First-principles data

- ordered In0.125Al0.875N (space group Cm), Pt_Al, an ordered alloy, on the 2a site with 4 N neighbours at a mean 1.91 Å: HSE distance from the Pt atom to its nearest neighbour, N (charge +2) 1.97 Å, displacement of the Pt atom from the lattice site (charge +2) 0.01 Å, distance from the Pt atom to its nearest neighbour, N (charge +1) 1.99 Å, displacement of the Pt atom from the lattice site (charge +1) 0.02 Å, distance from the Pt atom to its nearest neighbour, N (charge 0) 2.11 Å, displacement of the Pt atom from the lattice site (charge 0) 0.06 Å